| Formula | Space group | Case | Method | Remark | Result |
|---|---|---|---|---|---|
| tetragonal HfO4Si | I4_1/amd | missing O atom, charge -3, spin 1/2, about Cs symmetry, nucleus: O with 1 Si at 1.77 Å and 2 Hf at 2.09 to 2.20 Å, 3.76 Å from the atom with the most spin | r2SCAN on HSE06 geometries | the state is in doubt; in a test radical the isotropic part was over 25% off the all-electron value | isotropic ¹⁷O HFCC 1.23 MHz; oxygen-17 anisotropic hyperfine constant b, defined by A∥ = a + 2b -1.40 MHz |
| reaction Ru(cymene)* + O* → Ru(cyclo[C(CH(CH2)(CH3))CHCHC(CH3)CHCH])* + OH* on Ru(10-15) | - | cymene: p-cymene | RPBE//rev-vdW-DF2 | this method puts whole depositions too far uphill | reaction energy at infinite separation of the adsorbed species -0.03 eV |
| face-centered cubic Rh | - | Ag–vacancy pair, most stable configuration on the diffusion path | DFT (PBEsol) | this method missed its lab check | relaxation volume -1.8 Å³ |
| wurtzite AlN | - | Al self-interstitial, charge 0, spin 1/2, about Cs symmetry, nucleus: Al with 4 N at 1.89 to 2.12 Å and 1 Al at 2.48 Å, 3.0 Å from the atom with the most spin, mean of 2 alike | DD-PBE0 on HSE06 geometries | the isotropic part lacks core polarization | isotropic component of the aluminum-27 hyperfine interaction 33.6 MHz; ²⁷Al anisotropic hyperfine constant b (A∥ = a + 2b) 8.57 MHz |
| am-InGaZnO4 with a surface OH concentration of 6.9 per nm² | - | surface O atom (bonded to 2 H and In; donating an H bond to Cl, donating an H bond to O; 0.2 Å above the adsorbate-free surface's top heavy atom) beside intact adsorbed BCl3, at a coverage of 0.86/nm² | PBEsol ΔSCF on r2SCAN+rVV10 geometries | its lab check passed, but had no case like this; one small patch, and a learned potential made the glass; the surface is metastable, as it has a lower form; a bond of the surface opens | binding energy E_b of the oxygen 1s level with respect to the vacuum level of the surface without adsorbates (calibrated to one measured line) 538.30 eV; XPS chemical shift of O 1s from the substrate component 3.66 eV |
| H/Si(001)-(2×1) (fully covered apart from the reacting sites) | - | band of the symmetric Si-H stretch of SiH3 bonded to Ge (2 modes per cell) at the reacting site after the step Si2H6(g) → SiH3* + SiH3* (at neighbouring atoms of two dimers in one row (bare Ge and bare Ge)), A_cell = 2.4 nm² | rev-vdW-DF2 | the product may have lower forms | average bond length for the stretching mode 1.496 Å |
| an O vacancy holding one H in amorphous In-Ga-Zn oxide (In:Ga:Zn = 1:3:2) | - | charge +1, with H bonded to Ga at 1.56 Å, Zn at 1.84 Å, and 2.58 Å from the nearest O | r2SCAN meta-GGA | a learned potential made the glass; this method's wavenumbers just missed their lab check | highest-frequency H vibrational mode (harmonic) 1937 cm-1 |
| amorphous In-Ga-Zn-O (In:Ga:Zn = 10:1:1) | - | In atom (bonded to 5 O; 2.67 Å from the defect) at interstitial H (charge -1; as H on metal; nearest metals In at 1.8 Å, In at 2.7 Å, In at 2.7 Å, In at 3.1 Å and In at 3.1 Å) | r2SCAN meta-GGA | not checked against measurements; a learned potential made the glass; usually not the lowest form at this charge; without the cell's charged background, about 0.2 eV higher per unit of positive charge; with the core hole its sign may differ | In 1s BE shift (initial state only) vs. mean In BE of the defect-free film 0.00 eV; In 1s binding energy shift in the initial-state approximation, relative to the same atom without the defect 0.08 eV |
| Gd in place of Hf paired with a vacancy of O at the 180° domain wall on (010) in polar orthorhombic (Pca21) HfO2 | - | with the tetragonal pattern reversed and the polar layers in register, which is locally Pbca, charge +1, defect at (0, 0, 0) and (0.25, -0.25, 0.25) of the non-polar parent's cell, 3-fold O site, one defect per 53 Å² of wall, wall moving with oxygen crossing the cation plane | PBEsol on r2SCAN+rVV10 geometries | not checked against measurements | E_b of the pristine domain wall (same wall area) 0.806 eV |
| wurtzite CdSe | - | Li substitutional on Cd, chemical potentials referenced to the elemental phases | r2SCAN+rVV10 with HSE06 band edges | not checked against measurements | E_form (E_F at midgap) -0.23 eV; favored charge state for the Fermi level at the gap center -1 e |
| splitting of chemisorbed HN(CH3)2 into adsorbed N(CH3)2 and a hydrogen adatom on Si-terminated Mo3Si(110) | - | - | r2SCAN+rVV10//rev-vdW-DF2 | not checked against measurements | reaction energy at infinite separation of the adsorbed species 0.25 eV |
| chlorine incorporated on the nickel sublattice at the Σ5 (310) symmetric tilt grain boundary about [001] in CsCl-type NiAl | - | solute coverage 3.86 atoms/nm² | r2SCAN meta-GGA | the solute changed the boundary's structure | min. Cl-Ni interatomic distance, d_min 2.20 Å; min. Cl-Al interatomic distance, d_min 2.54 Å; expansion normal to the boundary relative to the clean boundary 0.29 Å |
| F at an interstitial site in amorphous In-Zn oxide (In:Zn = 5:1 at. ratio) | - | site of a twofold-coordinated fluoride anion at charge -1, F–In distances of 2.11 and 2.12 Å, Fermi energy at the conduction band edge, with respect to ½F2 | HSE06 (relaxed in HSE06) | a learned potential made the glass; not checked against measurements; one site in one model | energy required to form the defect in charge state -1 -2.93 eV |
| an O vacancy near the interface of Al2O3 on 4H-SiC(0001) | - | 2.9 Å into the amorphous Al2O3 from interface 1, the Si face, (0001), of 4H-SiC against Al2O3, at a site bonded to 3 Al, Fermi level at the VBM of 4H-SiC, against O2 molecules | HSE06 hybrid DFT | one site in one model; includes a wider rearrangement of the stack; not converged with the cell's size; a lower structure may be missing; not checked against measurements | formation energy of the +2 charge state 2.54 eV |
| the aqueous oxidation of the Si-Ge bond of SiH(GeH3)(OH)-GeH3 (a cluster model of SiGe) by peracetic acid | - | 3 further explicit waters, etchant at 1 mol/L, multistep oxidation | ωB97M-V/SMD//B3LYP-D4 | this method missed its lab check; ωB97M-V's barriers for Ge and SiGe are far above those from measured etch rates | ΔG‡ at 25 °C (maximum rise in G from the reactants or any prior minimum) 77.6 kJ/mol; log10(k_Eyring/s⁻¹) per bond at 25 °C with 1 mol/L etchant -0.8; per-bond log_10(k_TST/L mol⁻¹ s⁻¹) at 25 °C in the dilute limit -0.8 |
| additional lead atom in the amorphous Al2O3 matrix | - | ensemble mean over amorphous models, lowest-energy site in each | r2SCAN meta-GGA | not checked against measurements; a learned potential made the glass; inside a band | transition level ε(4+/2+) measured from the VBM -0.40 eV |
| a-Si3N4 with an areal density of 4.3 per nm² for NH2 and 4.3 per nm² for NH | - | bis(ethylcyclopentadienyl)ruthenium adsorbed on a full inhibitor layer of pivalic acid (bound by tBuCOOH + NH2* → C5H9O2* + NH3; 3.4 per nm²), less one molecule per cell,, cell footprint 1.16 nm², gas pressure set to 10 Pa | transition-state theory on HSE06-D3(BJ)//r2SCAN+rVV10 | not checked against measurements; one patch of a glass that a learned potential made; the slab has a lower form; with estimated vibrations | log10 θ_mol,eq (fractional, non-reactive) at 250 °C -7.0 |
| amorphous SiO2 with 4.1 OH per nm² | - | reaction O-H* + RuCp2 → O-Ru(C5H5)* + CpH (RuCp2 = bis(cyclopentadienyl)ruthenium) at a full inhibitor layer of trimethoxy(propyl)silane (bound by Si(nPr)(OMe)3 + H* → SiC5H13O2* + CH4O; 2.8 per nm²), less one molecule per cell,, 1.45 nm² cell, gas at 10 Pa | transition-state theory on HSE06-D3(BJ)//r2SCAN+rVV10 | not checked against measurements; one patch of a glass that a learned potential made; the slab has a lower form; with estimated vibrations | k_B T² d ln k/dT for the reaction from the adsorbed state at 250 °C 2.74 eV; log k (base 10, k in s⁻¹) for the surface reaction from the adsorbed state at 250 °C -14.8; log10 of the reverse rate constant in s⁻¹ at 250 °C 5.3; Arrhenius desorption energy E_des of the gaseous product, T = 250 °C 0.69 eV; log10 of the first-order rate constant for desorption of the gaseous product in s⁻¹ at 250 °C 11.3; log10 of the reaction probability per surface collision at 250 °C -25.0 |
| hydrogenated amorphous silicon, with 10% H (modelled as H12Si108) | - | reaction Si-H + HF → Si-F + H2 of one molecule with one Si-H bond, at one 1.5 Å bond picked as typical, with the attacked Si bonded to H at 1.50, Si at 2.30, Si at 2.30 and Si at 2.36 Å, and the leaving H to 1 Si, before the molecule comes | r2SCAN+rVV10 | a learned potential made the glass | net atomic charge on the attacked Si (Bader) 0.63 e; QTAIM charge of the leaving H atom -0.63 e |
| BN(C(CH3)(NCH(CH3)2))(CH(CH3)2) adsorbate on the (0001) face of cobalt | - | - | rev-vdW-DF2 | - | shortest B-Co distance (adsorbate B, surface Co) 1.92 Å; shortest N-Co distance (adsorbate N, surface Co) 2.02 Å; adsorbate B–N bond length 1.45 Å; largest N-C bond length inside the adsorbate 1.49 Å; r_max(C–C), adsorbate-internal bonds 1.53 Å |
| bare Mo(110) versus amorphous Si3N4 with 4.3 NH2 and 4.3 NH per nm² | - | initial uptake of bis(ethylbenzene)molybdenum after the inhibitor bis(dimethylamino)dimethylsilane (100 Pa; a full layer wherever it stays), precursor at 10 Pa | transition-state theory on optB88-vdW//r2SCAN+rVV10 (no better than guessing on published processes) | r2SCAN+rVV10 missed its lab check on sticking probabilities; first steps on ideal surfaces, not a film's selectivity; one patch of a glass that a learned potential made; the slab has a lower form; this approach missed its lab check on selectivity; uptake on Mo(110) may be too high; uptake on Si3N4 is rough | log10 of the ratio of the uptake rate on Mo(110) to that on Si3N4 at 150 °C 5.5; log10 of the ratio of the uptake rate on Mo(110) to that on Si3N4 at 250 °C 4.6; log10 of the ratio of the uptake rate on Mo(110) to that on Si3N4 at 350 °C 4.0 |
| wz-Ga0.75Sc0.25N with a cation-site Gd concentration of 12.5% | - | single-domain, fully relaxed Ga30Sc12Gd6N48 supercell, one special quasi-random structure | DFT-LDA | not checked against measurements | piezoelectric tensor element e33 2.27 C/m²; piezoelectric tensor element e31 -0.66 C/m²; piezoelectric tensor element e15 -0.28 C/m²; effective e31 of a clamped film -2.07 C/m² |
| wurtzite Al0.83Sc0.17N with Y on 2.08% of the cation sites | - | stress-free, one quasi-random Al39Sc8YN48 cell, uniform polarization reversal through the layered hexagonal structure | HSE06 on r2SCAN+rVV10 geometries | not checked against measurements | polarisation switching barrier 148.6 meV per formula unit |
| the reaction MoHOF3* + H* → MoOF3* + H2* on Mo(110) | - | - | RPBE//rev-vdW-DF2 | this method puts whole depositions too far uphill | reaction energy at infinite separation of the adsorbed species 0.07 eV |
| gas-phase reaction Al(N(CH3)2)2(acac) → Al(N(CH3)2)2 + acac | - | acac: acetylacetonate | RPBE//PBE0-D3(BJ) | not checked against measurements | enthalpy of reaction at 298 K 472.4 kJ/mol |
| SiH3CH2CHCH2/IrSi(011), Si-terminated, axes b < a < c | - | - | RPBE//rev-vdW-DF2 | the same calculation in rev-vdW-DF2 missed its lab check; a pose with a barely broken bond is lower; some starts fell apart, so it may be short-lived | adsorption energy (negative values indicate binding) -0.18 eV; formation energy (gas-phase references: CH4, SiH4, H2) 3.20 eV |
| transition state for the gas-phase ligand-exchange reaction Co(CH2CHCH2)(CO)3 + BH3 → CoH(CO)3 + BH2CH2CHCH2 | - | step 1 of 2 along the singlet reaction coordinate | ωB97X-D3(BJ) | - | r_Co–C (bond cleaved in the reaction) 1.96 Å; Mayer bond order of the reaction's scissile Co–C bond 1.68; r_B–H (bond cleaved in the reaction) 1.22 Å; Mayer bond order of the reaction's scissile B–H bond 0.81; Co–H distance (bond formed in the reaction) 2.46 Å; MBO(Co–H) for the bond formed during the reaction 0.10 |
| 4H-SiC | P63mc | Sb on Si's site, on the 2b site with 4 C neighbours at a mean 1.89 Å | DD-RSH-CAM + a hydrogenic model with r2SCAN's band mass | this method missed its lab check | transition level ε(+/0) measured from the VBM 3.29 eV; transition level ε(+/0) measured down from the CBM 0.05 eV |
| zincblende BrCu | - | - | rev-vdW-DF2 | - | closest Br-Cu contact 2.460 Å |
| initially bare TiN(100), then modified (N replaced by 3 Cl: 1.4 per nm²) | - | recoil ejection of Cl from the surface, kick along the outward normal to the Cl atom, which has 4 Cl-Ti bonds to the surface and lies 0.95 Å below the highest atom, 0.71 nm² cell at 0 K, one trajectory after a recoil of 4.784 eV | r2SCAN molecular dynamics | the fragment may still share charge with the slab where its flight was stopped | maximum force opposing ejection of the Cl atom 1.86 eV/Å; upward shift of the chlorine atom where the force is largest 1.05 Å; ejection angle from the surface normal as the Cl clears the surface 0 deg; lateral KE of the ejected Cl as it comes clear 0.00 eV; kinetic energy in the slab upon escape of the chlorine atom 0.07 eV; maximum atomic displacement in the slab as the Cl atom clears the surface 0.09 Å |
| clean (100) surface of MgO | - | reaction Mg* + CH3COOH(g) → Mg(CH3COO)* + H* (on O) at a top Mg atom (originally bonded to 5 O), A = 1.41 nm² per surface cell | HSE06-D3(BJ)//r2SCAN+rVV10 | not checked against measurements | ligand-uptake reaction energy -1.66 eV |
| amorphous Al2O3 with 7.2 OH per nm² | - | reaction GeH4 → GeH3* + H* (with the H going to the surface's O), 1.11 nm² cell | optB88-vdW//r2SCAN+rVV10 | not checked against measurements; one patch of a glass that a learned potential made; the slab has a lower form | ΔE_rxn (separated reactants → adsorbed products, surface annealed) 0.12 eV |